Calculated properties

## indium gallium oxide (amorphous, 1 In per 2 Ga), O atom (bonded to 2 In and 2 Ga at 1.97 to 2.25 Å), defect-free, quenched sample 7
LAK on r²SCAN geometries results
remark: such values missed their lab check; a learned potential made the glass
nuclear quadrupole coupling constant C_Q of ¹⁷O: -2.02 MHz

## bare β-Ga2O3(010), ordered monolayer of the alcohol C4H10O (R-OH → RO* + H*, R = butyl, H* on a surface anion), 2.91 molecules per nm², 2 per cell
optB88-vdW on rev-vdW-DF2 geometries results
remark: this kind of calculation missed its lab check; such changes were mostly too negative
work function change upon coating (vacuum level shift, no band bending): -1.43 eV

## monoclinic HfO$_2$ in P2$_1$/c, No. 14, nearest-neighbor $\mathrm{Si_{Hf}}$–$\mathrm{Ti_{Hf}}$ pair, charge +1, spin 1/2, about C1 symmetry, nucleus: Si with 5 O at 1.70 to 1.88 Å, part of the defect, 1.77 Å from the atom with the most spin
DD-PBE0 on HSE06 geometries results
remark: a lower, rearranged state exists
local spin population from Voronoi analysis: -0.007 electrons

## MoN in Pnma, Os migration by the interstitial mechanism, axes b < c < a
PBEsol on r²SCAN geometries results
remark: not checked against measurements; the perfect host can distort, which makes this less sure
diffusion barrier along [010]: 3.21 eV
barrier to migration parallel to the (100) plane: 3.48 eV
migration barrier in all three dimensions: 3.79 eV
solution energy at the highest saddle point, relative to bulk Os: 11.22 eV

## amorphous In-Ga-Zn oxide (In:Ga:Zn = 2:1:1), O atom (bonded to 3 In; 2.65 Å from the defect) at an O vacancy holding one H (charge -1; as H on metal; the missing O was bonded to 1 In, 2 Ga and 1 Zn; nearest metals Ga at 1.6 Å, Ga at 1.6 Å, Zn at 2.1 Å, In at 2.1 Å and In at 3.7 Å)
DFT-r2SCAN results
remark: not checked against measurements; a learned potential made the glass; it may ionize in a larger cell; metals trap two of the electrons, and in HSE06 such forms are almost never as stable as charge +1; without the cell's charged background, about 0.2 eV higher per unit of positive charge; with the core hole its sign may differ
initial-state oxygen 1s core-electron binding energy minus its mean value in the film without defects: -0.23 eV
ΔE$_B$(O 1s, initial state) with respect to the same site in the defect-free cell: -0.13 eV

## F-43m InSb containing 9.0×10²⁰ cm⁻³ of Se_Sb defects (6.25% of Sb sites), periodic array of neutral dopants, at the undoped r2SCAN+rVV10 lattice, no spin-orbit coupling
TASK on r²SCAN geometries results
remark: the same calculation in HSE06 missed its lab check
calculated band gap change of the undoped host at the same electron concentration in a jellium background: -0.018 eV

## O vacancy near the amorphous ZrO$_2$/amorphous Al$_2$O$_3$ interface, 1.9 Å into the amorphous Al2O3 from interface 1
DFT-HSE06 results
remark: one site in one model; shallow levels aren't counted; includes a wider rearrangement of the stack; a lower structure may be missing
equilibrium trap charge state with E$_F$ at E$_v$ of a-ZrO$_2$: 2 e
equilibrium charge state at E$_F$ = E$_C$ in a-ZrO$_2$: 0.00 e

## InN (indium nitride), $\mathrm{Mo_{In}}$, charge +3
DFT-HSE06 results
remark: from a small supercell, whose images affect the defect strongly
on-site spring constant k$_{min}$ of molybdenum in the most compliant direction: 38.7 eV/Å²
Mo self-force constant in the principal direction of intermediate stiffness: 39.6 eV/Å²
on-site IFC of Mo (stiffest axis): 39.6 eV/Å²

## first-order saddle point on the gas-phase ligand-exchange pathway from B(CH$_2$CH$_3$)(CH$_3$)$_2$ + Zn(C$_2$H$_5$)$_2$ to B(CH$_2$CH$_3$)$_2$(CH$_3$) + Zn(C$_2$H$_5$)(CH$_3$), singlet path, step 1 of 2
ωB97X-D3(BJ) results
Zn–C separation for the bond created by the reaction: 2.55 Å
Mayer bond index of the Zn-C bond that the reaction creates: 0.10

## vertically stacked bilayer of SnSSe over SnSe$_2$ (SnSSe ordered Se-Sn-S from below) in AbC CbA stacking, sites lettered from the bottom, anions in capitals, strained to a common lattice
HSE06-D3(BJ) on r²SCAN+rVV10 geometries results
remark: not checked against measurements
potential step ΔV (upper minus lower vacuum): -312.2 mV

## CH$_3$OH(ads) on F-precovered Rh(111) with an F areal density of 11.9 × 10^14 cm⁻², 1.01 nm² cell
optB88-vdW//rev-vdW-DF2 results
remark: the same calculation in rev-vdW-DF2 missed its lab check on clean surfaces
adsorption energy E$_{ads}$ (negative = bound): -1.50 eV
E$_{ads}$ − E$_{ads}$(clean surface), positive if weaker: -0.81 eV

## hexagonal SiC in P6$_3$mc, No. 186, wurtzite structure, in tension along [0001], other stresses relaxed
DFT-r2SCAN results
minimum Si–C distance at maximum stress among atoms that are neighbors in the unstrained crystal: 1.89 Å
length of the longest original Si–C bond at the stress maximum: 2.24 Å

## indium gallium oxide (amorphous, 3 In per 1 Ga), O atom (neighbours In at 2.05 Å (which has 5 O), In at 2.09 Å (5 O), In at 2.19 Å (5 O); 2.44 Å from the defect) at interstitial H (charge -1; as H on metal; nearest metals In at 1.8 Å, In at 1.9 Å, In at 2.9 Å, In at 3.2 Å and In at 3.3 Å)
HSE06 ΔSCF on r²SCAN geometries results
remark: not checked against measurements; a learned potential made the glass; usually not the lowest form at this charge; without the cell's charged background, about 0.2 eV higher per unit of positive charge
O 1s binding energy relative to the average for oxygen in the defect-free film: -0.78 eV

## copper–ligand dissociation step Cu(CH$_3$CH(CH$_2$)CH$_3$)* → Cu* + CH$_3$CH(CH$_2$)CH$_3$* on the Al/Cu-terminated θ-CuAl$_2$(101) slab
harmonic transition-state theory on RPBE//rev-vdW-DF2 results
remark: a bond is so stretched that an adsorbate may be little more than its pieces; the surface itself rearranges; only an estimate, as no saddle converged
log10(k$_f$/s⁻¹) at 200 °C: 13.0
log10(k$_f$/s⁻¹) at 300 °C: 13.1
log10(k$_f$/s⁻¹) at 400 °C: 13.1

## HCO on CO-precovered Mo(110) (7.1 CO/nm²), 1.12 nm² cell
r²SCAN+rVV10//rev-vdW-DF2 results
remark: the same calculation in rev-vdW-DF2 missed its lab check on clean surfaces; the layer rearranges into a higher form than its reference, and a lower one may exist
ΔE$_{form}$ with CH$_4$, H$_2$O and H$_2$ gases as the energy reference: 0.60 eV
E$_{ads}$ − E$_{ads}$(clean surface), positive if weaker: 0.35 eV

## cubic Ir in Fm-3m, No. 225, crystal surface cut parallel to the (7 5 -1) plane, unreconstructed, vicinal to (110)
DFT-PBEsol results
remark: not checked against measurements
E$_{surf}$: 3.40 J/m²

## reactant adduct in the vapor-phase protolysis step VOCl$_3$ + N$_2$H$_4$ → VO(NH$_2$NH)Cl$_2$ + HCl, singlet
PBE0-D3(BJ)//ωB97X-D3(BJ) results
remark: not checked against measurements
H$_{rel}$ (298 K, separated reactants as zero): -73.3 kJ/mol

## thermal ALD of Ni on Ni(111) from Ni(tmeda)Cl2, then HI, then H2, doses: 10 Pa for 2 s then 100 Pa for 10 s then 100 Pa for 10 s, with 5 s purges, tmeda: tetramethylethylenediamine
a mean-field microkinetic model on optB88-vdW//rev-vdW-DF2 (worse than guessing on published processes) results
remark: this model missed its lab check; the model has no sink for the precursor's carbon, so any that stays limits growth; no sign that the precursor is stable
top of the ALD temperature window over a 50 to 400 °C sweep: 350 °C

## bare Pt(111), surface Pt atom (bonded to 9 Pt, and to Cl of the adsorbate; level with the adsorbate-free surface's top heavy atom; one of 6 alike) beside reacted Cl2 (split into 2 × Cl (on Pt)), coverage 0.94 per nm²
RPBE ΔSCF on r²SCAN+rVV10 geometries results
remark: other products may be lower
BE(Pt 4f7/2) relative to the Fermi edge with single-line experimental calibration: 70.93 eV
Pt 4f7/2 binding energy shift relative to the substrate peak: -0.13 eV

## short-circuited Ru(0001)/wurtzite Al$_{0.86}$B$_{0.14}$N(0001)/Ru(0001) capacitor, 8 cation planes thick, ordered alloy with zigzag chains of the rarer cation, hcp Ru strained to fit the film, single domain
LDA on r²SCAN+rVV10 geometries results
remark: the same calculation in r2SCAN+rVV10 missed its lab check; an interface reacted; includes any change in the interface's bonding
change in electron Schottky barrier height on polarization reversal (P away from minus toward the electrode): -0.61 eV

## the reaction SiH3Cl* → SiH2Cl* + H* on Si-terminated CoSi2(111) precovered with 1.8 PF3 per nm², 1.12 nm² cell
optB88-vdW//rev-vdW-DF2 results
remark: the same calculation in rev-vdW-DF2 missed its lab check on clean surfaces' barriers; the saddle is mainly another motion than the bond's breaking; DFT didn't follow the whole path; the clean surface's value is doubtful
change in apparent activation energy relative to the clean surface, both measured from the gas phase: 0.19 eV

## AlN (aluminum nitride), nearest-neighbor $\mathrm{Si_{Al}}$–$\mathrm{Zr_{Al}}$ pair, in its lowest form at each charge
DFT-r2SCAN results
remark: the pair may not be bound; not checked against measurements
charge-state +2 relaxation volume, Fermi level pinned to the valence band edge: 5.9 Å3
V$_{rel}$ (q = +2, E$_F$ = CBM): 19.4 Å3
biaxial strain coefficient of the formation energy ((001) plane, tensile strain positive) in charge state +2, Fermi energy at the valence-band maximum: 22 meV/%
strain sensitivity of the defect formation energy under [100] uniaxial tensile stress, signed minimum over orientations (q = +2, Fermi level at VBM): -10 meV/%
formation energy change per unit tensile strain under [100] uniaxial stress, highest value over orientations, q = +2, E$_F$ at the valence band maximum: 17 meV/%

## tetragonal BaTiO$_3$(001) thin film (space group P4mm) with platinum (001) top and bottom electrodes shorted together, 17 cation planes thick, ending in TiO2, fcc Pt strained to fit the film, abrupt single-domain model, with Hf in place of all the outermost cations at its top interface, polarized toward the top interface
r²SCAN+rVV10 results
remark: the same calculation in HSE06 missed its lab check
n-type SBH (polarization away from the interface): 0.36 eV
electron Schottky barrier height with polarization pointing toward the interface: 0.63 eV
hole Schottky barrier height with polarization pointing away from the interface: 1.87 eV
hole barrier height for polarization directed toward the interface: 1.60 eV

## HCOOH adsorbed on Ru(0001) precovered with 5.9 Cl per nm², 1.02 nm² cell
RPBE//rev-vdW-DF2 results
remark: the same calculation in rev-vdW-DF2 missed its lab check on clean surfaces
adsorption energy E$_{ads}$ (negative = bound): -0.05 eV
E$_{ads}$ − E$_{ads}$(clean surface), positive if weaker: 0.14 eV